DFT results

* Co3Rh (Pmm2): DFT-r2SCAN states at the Fermi level per eV per atom of its element (Co 3d) 0.61, states at the Fermi level per eV per atom of its element (Rh 4d) 0.41
* AgFeBaP (P4/nmm, no. 129): DFT-r2SCAN states at the Fermi level per eV per atom of its element (Ba 5d) 0.45, states at the Fermi level per eV per atom of its element (Fe 3d) 0.46, states at the Fermi level per eV per atom of its element (Ag 4d) 0.018, states at the Fermi level per eV per atom of its element (P 3p) 0.078
* PtRhNb$_{2}$ (P4/mmm, no. 123): DFT-r2SCAN states at the Fermi level per eV per atom of its element (Nb 4d) 0.95, states at the Fermi level per eV per atom of its element (Rh 4d) 0.39, states at the Fermi level per eV per atom of its element (Pt 5d) 0.22
* AlRh$_{5}$Ta$_{2}$ (Pbam, no. 55): DFT-r2SCAN states at the Fermi level per eV per atom of its element (Ta 5d) 0.16, states at the Fermi level per eV per atom of its element (Rh 4d) 0.095, states at the Fermi level per eV per atom of its element (Al 3p) 0.077
* FeSb$_{2}$ (I4/mcm, no. 140): DFT-r2SCAN states at the Fermi level per eV per atom of its element (Fe 3d) 0.65, states at the Fermi level per eV per atom of its element (Sb 5s) 0.034, states at the Fermi level per eV per atom of its element (Sb 5p) 0.27
* Zn$_{3}$Ni$_{4}$Mn (R$\bar{3}$m, no. 166): DFT-r2SCAN states at the Fermi level per eV per atom of its element (Mn 3d) 0.22, states at the Fermi level per eV per atom of its element (Ni 3d) 0.28, states at the Fermi level per eV per atom of its element (Zn 3d) 0.008
* Ni$_{17}$Co$_{12}$ (I$\bar{4}$3m, no. 217): DFT-r2SCAN states at the Fermi level per eV per atom of its element (Co 3d) 0.54, states at the Fermi level per eV per atom of its element (Ni 3d) 0.82
* MgIr3Ga2 (P4/mmm): DFT-r2SCAN states at the Fermi level per eV per atom of its element (Ir 5d) 0.21, states at the Fermi level per eV per atom of its element (Ga 4s) 0.008, states at the Fermi level per eV per atom of its element (Ga 4p) 0.075